| formula | case | functional | remark | ΔEB(Ga 2p) with respect to the pristine-film Ga average [eV] |
|---|---|---|---|---|
| amorphous indium-gallium oxide (1:5 In:Ga) | Ga atom (neighbours O at 1.81, 1.82, 1.89 and 1.95 Å; nearest metal In at 3.16 Å; 2.56 Å from the defect) at interstitial H (charge +1; as a hydroxyl; nearest metals Ga at 2.4 Å, Ga at 2.5 Å, Ga at 2.6 Å, In at 2.8 Å and Ga at 2.8 Å) | LAK ΔSCF on r²SCAN geometries | not checked against measurements; a learned potential made the glass; without the cell's charged background, about 0.2 eV higher per unit of positive charge | 0.39 |
| amorphous multicomponent oxide with In, Ga and Zn cations in a mole ratio of 1:4:1 | Ga atom (neighbours O at 1.80, 1.84, 1.88 and 1.90 Å; nearest metal Ga at 2.87 Å; 1.88 Å from the defect) at an O vacancy (charge +2; the missing O was bonded to 2 Ga and 1 Zn; nearest metals Ga at 1.9 Å, Zn at 2.1 Å, Ga at 2.6 Å, Ga at 3.4 Å and Ga at 3.4 Å) | HSE06 ΔSCF on r²SCAN geometries | not checked against measurements; a learned potential made the glass; includes a lasting rearrangement of the glass; without the cell's charged background, about 0.2 eV higher per unit of positive charge | 0.40 |